Computed values

DFT-r2SCAN gives recoil-free γ-ray resonance absorption by gold-197 in Pd6Ag5Au (C2/m, no. 12) an Au Mössbauer ΔE_Q of -0.68 mm/s, a V_zz(Au) of -6.45 ×10²¹ V/m² and an EFG asymmetry parameter η at the Au site of 0.05.

DFT-r2SCAN predicts that Ti2TaMo (F-43m, no. 216) has a 44 component of the elastic stiffness tensor in Voigt notation of 31.7 GPa.

DFT-r2SCAN gives RhIrB (P2_1/m, no. 11) a V_zz(Ir) of -10.6 ×10²¹ V/m², an EFG asymmetry parameter η at the Ir site of 0.36, an abs(C_Q) for Ir of 208 MHz and a highest Ir NQR frequency of 106 MHz.

r²SCAN + spin-orbit coupling predicts that IrGa2 (Cmcm, no. 63) (remark: The undoped crystal's own electrons and holes change the coefficient by 10 μV/K or more up to 10²¹ per cm³ at 300 K, up to 10²¹ at 600 K and up to 10²¹ at 900 K, and the second set's often at heavier doping and lower temperature too. Those values hang on the overlap, and on giving electrons and holes the same relaxation time. HSE06 gives these bands no gap) has a Seebeck coefficient at zero doping and T = 900 K of 3 μV/K.

r²SCAN with HSE06 band edges gives promethium on the calcium site (Pm(Ca)) in CaIn2O4 (Fd-3m, no. 227) (at the defect's most favorable μ limit) (remark: further charges may be stable) an energy of defect formation with the Fermi level at the gap centre of -0.84 eV.

r²SCAN + spin-orbit coupling gives positive charge carriers (holes) in Re4Si7 (Cm, no. 8) (remark: The undoped crystal's own electrons and holes change the coefficient by 10 μV/K or more up to 10¹⁹ per cm³ at 300 K, up to 10²⁰ at 600 K and up to 10²⁰ at 900 K, and the second set's often at heavier doping and lower temperature too. Those values, of which some even have their sign reversed, hang on the overlap, and on giving electrons and holes the same relaxation time. HSE06 gives these bands a gap of 0.25 eV) an absolute Seebeck coefficient S(T = 900 K) at doping level N = 1e+19 cm⁻³ of -7 μV/K.

r²SCAN+rVV10 and r²SCAN predicts that alpha-V2O5 has an electron polaron effective mass of 6.1 m_e and a polaron-renormalized hole effective mass of 6.8 m_e.

DFT-r2SCAN predicts that La2Au6In (P-3m1, no. 164) has an abs(C_Q) for Au of 104 MHz and a highest Au NQR frequency of 52.2 MHz.

DFT-r2SCAN predicts that LaAu2Zn5 (Immm, no. 71) has a V_zz(Au) of -12.9 ×10²¹ V/m² and an EFG asymmetry parameter η at the Au site of 0.25.

DD-RSH-CAM predicts that Tb on Ag's site in KAgHfTe2Se (P21/m) (remark: further charges may be stable; 4f levels left out) has a (2+/+) level relative to the valence band maximum of 0.41 eV and a (2+/+) level's depth below the conduction band minimum of 0.39 eV.

DFT-HSE06 gives As on C's site next to P on C's site in C (Fd-3m) a spin magnetic moment in the +1 charge state of 1 Bohr magnetons.

r²SCAN with HSE06 band edges predicts that lanthanum on the barium site (La(Ba)) in Ba3AlF9 (Pnma, no. 62) (growth environment most conducive to this defect, lattice site 4c (0.05, 0.25, 0.1)) (remark: further charges may be stable) has an energy of defect formation with the Fermi level at the gap centre of -1.47 eV.

r²SCAN + spin-orbit coupling gives Hf2Co2Ga (Immm, no. 71) a MAE density of 1.14 MJ/m³, a magnetic anisotropy energy (MAE) of 0.28 meV per magnetic atom, an anisotropy field of 12 T, a magnetic hardness parameter κ of 5.07 and an upper bound on (BH)_max of 11 kJ/m³.

DFT-r2SCAN gives Sr3GaIrO7 (Cm, no. 8) an electronic density of states N(E_F) with SO coupling of 0.24 per eV per atom.

DFT-HSE06 gives a MgSiAs2 (001)/AlInP2 (001) [zincblende (100)] heterostructure, coincidence cell 3 (remark: not checked against measurements) a ΔE_c (MgSiAs2 relative to AlInP2) of -0.06 eV.

HSE06 + spin-orbit coupling predicts that SrLaCuTe2S (Cmcm) has an intrinsic Seebeck coefficient along the b axis at 600 K of 6 μV/K.

DFT-HSE06 gives oxygen on the bismuth site (O(Bi)) in Ca2BiF (P2_1/c, no. 14) a (+/0) level relative to the valence band maximum of 1.09 eV, a (+/0) level's depth below the conduction band minimum of 0.47 eV, a (0/−) level relative to the valence band maximum of 1.12 eV and a (0/−) level's depth below the conduction band minimum of 0.44 eV.

r²SCAN with HSE06 band edges gives manganese on the zinc site (Mn(Zn)) in gahnite (ZnAl2O4) (at the defect's most favorable μ limit) an energy of defect formation with the Fermi level at the gap centre of 0.03 eV.

DFT-r2SCAN gives the 197Au Mössbauer spectrum of Mg3PdAu4 (P4/mmm) an Au Mössbauer ΔE_Q of -1.03 mm/s, a V_zz(Au) of -9.69 ×10²¹ V/m² and an EFG asymmetry parameter η at the Au site of 0.01.

r²SCAN + spin-orbit coupling gives Y2Ru3Ge (R-3m, no. 166) an orbital contribution to the Y magnetic moment with spins oriented along the c axis of -0.008 Bohr magnetons, an orbital contribution to the Ru magnetic moment with spins oriented along the c axis of 0.062 Bohr magnetons, a m_orb(Y) for M ∥ a of -0.009 Bohr magnetons and a m_orb(Ru) for M ∥ a of 0.055 Bohr magnetons.

DFT-r2SCAN predicts that CsCl-type ZrCo has a magnetization M of 0.49 μ_B/atom.

r²SCAN with HSE06 band edges gives Zr on Y's site in YBS3O12 (C2/c) a (0/−) level's depth below the conduction band minimum of 0.80 eV.

RPBE predicts that bcc Rb (remark: from a calculation that gave no moduli) has an elastic stiffness constant C11 of 2.7 GPa, an elastic stiffness constant C12 of 2.2 GPa, an elastic stiffness constant C13 of 2.2 GPa, an elastic stiffness constant C33 of 2.7 GPa, an elastic stiffness constant C44 of 1.8 GPa and an elastic stiffness constant C66 of 1.8 GPa. In the lab, it shows a C11 of 2.96 GPa (cubic, single crystal, 170 K), a C12 of 2.44 GPa (bcc) and a C44 of 1.71 GPa (cubic, single crystal, 170 K).

r²SCAN + spin-orbit coupling gives holes in BaBi6O4(PO4)4 (P-1) a peak τ-scaled power factor σS²/τ at 900 K of 14 ×10¹⁰ W/(m K² s).